Computed values

amorphous multicomponent oxide with In, Ga and Zn cations in a mole ratio of 2:1:2, O atom (bonded to 3 In and 1 Zn; 3.92 Å from the defect) at interstitial H (charge -1; as H on metal; nearest metals In at 1.8 Å, In at 2.0 Å, In at 3.0 Å, Ga at 3.0 Å and Zn at 3.2 Å) by r2SCAN (remark: not checked against measurements; a learned potential made the glass; usually not the lowest form at this charge; without the cell's charged background, about 0.2 eV higher per unit of positive charge; with the core hole its sign may differ) => initial-state O 1s binding-energy shift (relative to its element's mean in the defect-free film) 0.01 eV, initial-state O 1s binding-energy shift (relative to the same atom without the defect) -0.10 eV
β-Si3N4(0001) with 6.0 NH2 and 6.0 NH per nm², reaction N-H* + GaEt3 → N-GaEt2* + C2H6 (first ligand exchange), 1.50 nm² cell by r²SCAN+rVV10 (remark: this method missed its lab check on barriers) => activation barrier (from the adsorbed state) 1.37 eV, transition-state energy (relative to the separated reactants) 0.16 eV, reverse barrier (from the adsorbed products) 1.41 eV, overall barrier (largest rise from any state to a later one, desorption included) 1.37 eV
H-decorated O vacancy near the interface of amorphous SiO$_{2}$ on amorphous InGaZnO$_{4}$ (interface model 2), in the amorphous SiO$_{2}$, 1.7 Å away from interface 1 by TASK (remark: one site in one model; the passivant doesn't stay bonded at the defect; includes a wider rearrangement of the stack; an unsure charge correction; its depth differs with its charge; the same calculation in HSE06 missed its lab check) => transition level above valence band of amorphous InGaZnO4 (+3/-1) 1.73 eV
BF(OH) + F⁺ + 2e⁻ channel in the electron ionization of gas-phase BF$_{2}$(OH) by B2GP-PLYP-D3(BJ)//ωB97X-D3(BJ) (remark: not checked against measurements) => thermochemical threshold energy at 0 K 24.56 eV
h-BN [P63/mmc], C on B's site, at the measured lattice, charge +1, D3h symmetry, atom: the defect's C, with 3 N as neighbours by HSE06 => single-atom (Einstein) wavenumber (stiffest axis, with all other atoms held) 1221 cm-1
gaseous PdBr2 by ωB97M-V//PBE0-D3(BJ) (remark: a ground state's spin is unsure) => energy of the triplet relative to the singlet 15.7 kJ/mol
CsGa$_{7}$ [R$\bar{3}$m], r2SCAN-optimized geometry by PBEsol => product ρλ of resistivity and mean free path (constant mean free path, along a) 32.5 ×10⁻¹⁶ Ω m², product ρλ of resistivity and mean free path (constant mean free path, along c) 157 ×10⁻¹⁶ Ω m², product ρλ of resistivity and mean free path (constant mean free path, from the conductivity's mean over directions) 44.2 ×10⁻¹⁶ Ω m²
breakdown of CH$_{2}$CCH already adsorbed on ruthenium (0001) into CH$_{2}$C* and CH* by harmonic transition-state theory on r²SCAN+rVV10//rev-vdW-DF2 (remark: the same calculation in rev-vdW-DF2 missed its lab check on barriers) => log10 of the forward rate constant in s⁻¹ (200 °C) 4.6, log10 of the forward rate constant in s⁻¹ (300 °C) 6.0, log10 of the forward rate constant in s⁻¹ (400 °C) 7.0, log10 of the backward rate constant in s⁻¹ (300 °C, per site at unit coverages) 0.5
ReF$_{2}$⁻ + F dissociation channel of electron attachment to an isolated ReF$_{3}$ molecule by r²SCAN-D4//ωB97X-D3(BJ) (remark: not checked against measurements) => thermochemical threshold energy at 0 K 3.27 eV
isolated Ru adatom on Mo(110) under 1.5% biaxial compressive strain by transition-state theory on RPBE with r²SCAN+rVV10's prefactor (remark: not checked against measurements) => rate per path of hopping in the easiest direction (25 °C) 3.2 s⁻¹, rate per path of hopping in the easiest direction (100 °C) 750 s⁻¹, rate per path of hopping in the easiest direction (250 °C) 390000 s⁻¹, rate per path of hopping in the easiest direction (400 °C) 1.2e+07 s⁻¹
W [Im-3m], Hf on W's site by r2SCAN => relaxation volume (216-site supercell) 3.7 Å³, distance from the defect atom to the nearest W atom 2.79 Å, Bader charge of the Hf defect atom 1.30 e
W_Zr in ZrSi$_{2}$(021) (Si-terminated, site depth 1.1 Å), axes c < a < b by BEEF-vdW on rescaled rev-vdW-DF2 geometries (remark: the same calculation in rev-vdW-DF2 missed its lab check on pure metals) => substitution energy (W taken from solid W, Zr returned to solid Zr) 1.66 eV, segregation energy (from the like site 4.6 Å deep, negative if this site is favored) -0.62 eV
reaction Rh(EtCp)(chd)* → Rh(cyclo[C(CHCH3)CHCHCHCH])(chd)* + H* on Rh(211), chd: 1,3-cyclohexadiene by harmonic transition-state theory on rev-vdW-DF2 (remark: this method missed its lab check on barriers) => log10 of the forward rate constant in s⁻¹ (200 °C) 6.6, log10 of the forward rate constant in s⁻¹ (300 °C) 7.8, log10 of the forward rate constant in s⁻¹ (400 °C) 8.6, log10 of the backward rate constant in s⁻¹ (300 °C, per site at unit coverages) -4.5, log10 of the reaction probability per collision from the gas (300 °C) 0.0
the gas-phase dissociative electron attachment e⁻ + NbO(NH2)2 → NbO(NH2) + NH2⁻ by B2GP-PLYP-D3(BJ)//ωB97X-D3(BJ) (remark: not checked against measurements) => thermochemical threshold energy at 0 K 3.91 eV
surface decomposition of AlBrI* to AlBr* + I* on the Al termination of Al$_{3}$Ti(110) by optB88-vdW//rev-vdW-DF2 (remark: the same calculation in rev-vdW-DF2 missed its lab check; the top lies below the separated reactants or products) => activation barrier from the adsorbed reactant 0.23 eV
amorphous form of InGaZnO$_{4}$, O atom (bonded to 1 In, 1 Ga and 1 Zn; 3.66 Å from the defect) at an O vacancy (charge 0; the missing O was bonded to 2 Ga and 2 Zn; nearest metals Ga at 1.4 Å, Zn at 1.6 Å, Zn at 2.3 Å, Ga at 2.4 Å and Zn at 3.5 Å) by LAK on r²SCAN geometries (remark: such values missed their lab check; a learned potential made the glass) => quadrupole coupling C_Q of ¹⁷O 4.60 MHz